DFT results

Pt₂ZnAl₂ (#164) / r2SCAN / hyperbolic bandwidth 0.00 eV / avg. Im ε_inter for λ from 800 to 2500 nm 15
epsilon-tricopper antimonide (#59) / HSE06 / theoretical Eg^SOC 0.00 eV
YPdAgIn (F-43m) / r2SCAN / CIE L* 78 / colour parameter a* 5 / CIE b* 31 / metric chroma C*ab 31
Eu₄Ir (#141) / r2SCAN / elastic constant C11 55.0 GPa / elastic constant C12 15.0 GPa / elastic constant C13 17.0 GPa / elastic constant C33 32.2 GPa / elastic constant C44 15.2 GPa / elastic constant C66 13.1 GPa
Mg₁₄NiCoO₁₆ (#123) / r2SCAN+U / ΔHf -2.82 eV/atom
MgRhAgIn (#216) / r2SCAN / real permittivity ε′ at 633 nm -5.4 / imaginary permittivity ε″ at 633 nm 8.2
YIn₂PuSe₄ (#10) / r2SCAN+rVV10 / valence-band hole effective mass at an angle of 8° to the reciprocal axis c* 0.25 mₑ / hole effective mass at 8° from the a axis 0.65 mₑ / hole effective mass along [010] 0.75 mₑ
Ni₃Sn₂Se₂ (#166) / r2SCAN / electronic density of states N(EF) with SO coupling 0.53 per eV per atom
LaMgSn₂ (#123) / r2SCAN / Im ε_inter at ħω = 0.5 eV 62 / Im ε_inter at ħω = 0.75 eV 46 / Im ε_inter at ħω = 1 eV 29 / Im ε_inter at ħω = 1.25 eV 22 / Im ε_inter at ħω = 1.5 eV 16 / Im ε_inter at ħω = 2 eV 13
Cs₃Rb₄NaCl₈ (#166) / HSE06 / theoretical Eg^SOC 6.00 eV
TiNiGe2 (P4/nmm) / r2SCAN / titanium electric field gradient (Vzz) -1.04 ×10²¹ V/m² / EFG asymmetry (Ti) 0.00 / magnitude of e²qQ/h at the Ti site 6.23 MHz / highest pure quadrupole resonance frequency of titanium 1.33 MHz / nickel electric field gradient (Vzz) -0.28 ×10²¹ V/m² / EFG asymmetry (Ni) 0.00
CsAgHgS2 (Cmme) / r2SCAN+rVV10 shifted to the HSE06 gap / index of refraction for a-polarized light (589 nm) 2.54 / index of refraction along b at a wavelength of 589 nm 2.50 / refractive index at 589 nm for light polarized along c 2.49
TiVO4 (P21/c) / r2SCAN+U shifted to the HSE06 gap / index of refraction at 11° to the a-axis for a wavelength of 589 nm 2.70 / index of refraction along b at a wavelength of 589 nm 2.73 / refractive index (589 nm, 12° from c) 2.73
Cr₅Rh₆Cu (#71) / r2SCAN / ΔHf -0.12 eV/atom
K₄Pb₃O₈ (#166) / r2SCAN / K 3p orbital occupancy per atom 5.9 / centroid of the occupied K 3p PDOS (E_VBM = 0) -11.92 eV / Pb 6s orbital occupancy per atom 1.0 / centroid of the occupied Pb 6s PDOS (E_VBM = 0) -6.52 eV / Pb 6p orbital occupancy per atom 0.9 / centroid of the occupied Pb 6p PDOS (E_VBM = 0) -2.75 eV
Zr₂FeH₅ (#130) / r2SCAN / plasma frequency ωp 2.35 eV / rms band velocity at the Fermi level 3.01 ×10⁵ m/s / interconnect figure of merit ρλ 28.4 ×10⁻¹⁶ Ω m² / ħω_p,min 2.28 eV / largest principal plasma frequency 2.38 eV / figure of merit ρλ along the optimal transport axis 28.0 ×10⁻¹⁶ Ω m²
LaNi5Si2 (Immm) / r2SCAN / La 5d orbital occupancy per atom 2.4 / occupied La 5d band center relative to the Fermi level -2.82 eV / La 4f orbital occupancy per atom 0.2 / occupied La 4f band center relative to the Fermi level -2.06 eV / Ni 3d orbital occupancy per atom 8.9 / occupied Ni 3d band center relative to the Fermi level -2.18 eV
K2Zn2O3 (P21/c) / r2SCAN / hole effective mass at 5° from the normal to the bc plane 0.60 mₑ / hole effective mass along [010] 1.9 mₑ / hole effective mass at 5° from the c axis 5.4 mₑ
HfMoMn (#74) / r2SCAN / hafnium electric field gradient (Vzz) -3.78 ×10²¹ V/m² / EFG asymmetry (Hf) 0.10 / magnitude of e²qQ/h at the Hf site 308 MHz / highest pure quadrupole resonance frequency of hafnium 65.9 MHz / molybdenum electric field gradient (Vzz) 7.75 ×10²¹ V/m² / EFG asymmetry (Mo) 0.06
Ca₂Pd₃Bi₂ (#12) / r2SCAN / hyperbolic bandwidth 0.00 eV / avg. Im ε_inter for λ from 800 to 2500 nm 28
TlCr3V2S8 (Cm) / r2SCAN / me* (5° from [100]) 13 mₑ / electron mass parallel to the b-axis 13 mₑ
Tb4Rh7Sb6 (Im-3m) / r2SCAN / electronic density of states at the Fermi level N(EF) 0.47 per eV per atom
Rb₂(O₂)F₆ (#1) / r2SCAN / avg. Bader vol. (Rb) 26.1 Å³ / avg. Bader vol. (O) 10.5 Å³ / avg. Bader vol. (F) 15.9 Å³
BaTi4Te8 (R-3m) / r2SCAN+rVV10 / electronic density of states at the Fermi level N(EF) 0.56 per eV per atom